Si/Ti-terminated Ti$_{5}$Si$_{3}$(0001) with adsorbed C$_{6}$H$_{6}$
functional: detailed balance with unit sticking on r2SCAN+rVV10//rev-vdW-DF2
remark: the same calculation in rev-vdW-DF2 missed its lab check on binding energies; run without spin, with rev-vdW-DF2's change with spin added; the program warned about an electronic state
log10 of the desorption rate constant in s⁻¹ at 200 °C: -5.0
log10 of the desorption rate constant in s⁻¹ at 300 °C: -1.2
log10 of the desorption rate constant in s⁻¹ at 400 °C: 1.4

1,3-cyclohexadiene on the Rh(100) surface, chd: 1,3-cyclohexadiene
functional: detailed balance with unit sticking on r2SCAN+rVV10//rev-vdW-DF2
remark: the same calculation in rev-vdW-DF2 missed its lab check on binding energies
log10 of the desorption rate constant in s⁻¹ at 200 °C: -15.1
log10 of the desorption rate constant in s⁻¹ at 300 °C: -9.3
log10 of the desorption rate constant in s⁻¹ at 400 °C: -5.3

Al(dmap)I2 adsorbed on Al-terminated Ni2Al3(10-11), dmap: 1-dimethylamino-2-propoxide
functional: detailed balance with unit sticking on r2SCAN+rVV10//rev-vdW-DF2
remark: the same calculation in rev-vdW-DF2 missed its lab check on binding energies; some starts fell apart, so it may be short-lived
log10 of the desorption rate constant in s⁻¹ at 200 °C: -3.3
log10 of the desorption rate constant in s⁻¹ at 300 °C: 0.4
log10 of the desorption rate constant in s⁻¹ at 400 °C: 3.0

SiHBr$_{3}$/Mo$_{5}$Si$_{3}$(110) (Si-terminated)
functional: detailed balance with unit sticking on rev-vdW-DF2
remark: this method missed its lab check on binding energies
log10 of the desorption rate constant in s⁻¹ at 200 °C: 11.4
log10 of the desorption rate constant in s⁻¹ at 300 °C: 12.3
log10 of the desorption rate constant in s⁻¹ at 400 °C: 12.8

SiFI₃–TiSi₂(131) adsorption system (Strukturbericht C54 substrate, Si/Ti termination, Miller indices in the a < b < c setting)
functional: detailed balance with unit sticking on r2SCAN+rVV10//rev-vdW-DF2
remark: the same calculation in rev-vdW-DF2 missed its lab check on binding energies; an adsorbate has partly split; close to its periodic image, so may depend on the cell's size; some starts fell apart, so it may be short-lived
log10 of the desorption rate constant in s⁻¹ at 200 °C: -10.1
log10 of the desorption rate constant in s⁻¹ at 300 °C: -5.5
log10 of the desorption rate constant in s⁻¹ at 400 °C: -2.3

CH$_{3}$CHNCH$_{3}$/NiAl(100) (Al-terminated)
functional: detailed balance with unit sticking on r2SCAN+rVV10//rev-vdW-DF2
remark: the same calculation in rev-vdW-DF2 missed its lab check on binding energies
log10 of the desorption rate constant in s⁻¹ at 200 °C: -9.4
log10 of the desorption rate constant in s⁻¹ at 300 °C: -4.6
log10 of the desorption rate constant in s⁻¹ at 400 °C: -1.3

Al(C2H5)2I adsorbed on Al/Cu-terminated η2-CuAl(001) (axes b < c < a)
functional: detailed balance with unit sticking on optB88-vdW//rev-vdW-DF2
remark: the same calculation in rev-vdW-DF2 missed its lab check on binding energies
log10 of the desorption rate constant in s⁻¹ at 200 °C: -2.4
log10 of the desorption rate constant in s⁻¹ at 300 °C: 1.1
log10 of the desorption rate constant in s⁻¹ at 400 °C: 3.6

H$_{2}$ on the (100) surface of iridium
functional: detailed balance with unit sticking on rev-vdW-DF2
remark: this method missed its lab check on binding energies; some starts fell apart, so it may be short-lived
log10 of the desorption rate constant in s⁻¹ at 200 °C: 11.7
log10 of the desorption rate constant in s⁻¹ at 300 °C: 11.6
log10 of the desorption rate constant in s⁻¹ at 400 °C: 11.6

Al(CH$_{3}$)Cl$_{2}$ adsorbed on θ-CuAl$_{2}$(101) (Al/Cu-terminated)
functional: detailed balance with unit sticking on r2SCAN+rVV10//rev-vdW-DF2
remark: the same calculation in rev-vdW-DF2 missed its lab check on binding energies
log10 of the desorption rate constant in s⁻¹ at 200 °C: 0.2
log10 of the desorption rate constant in s⁻¹ at 300 °C: 3.1
log10 of the desorption rate constant in s⁻¹ at 400 °C: 5.1

Al(MeCp)I2 adsorbed on Al-terminated D023-ZrAl3(110)
functional: detailed balance with unit sticking on RPBE//rev-vdW-DF2
remark: the same calculation in rev-vdW-DF2 missed its lab check on binding energies; some starts fell apart, so it may be short-lived
log10 of the desorption rate constant in s⁻¹ at 200 °C: 8.0
log10 of the desorption rate constant in s⁻¹ at 300 °C: 9.7
log10 of the desorption rate constant in s⁻¹ at 400 °C: 10.9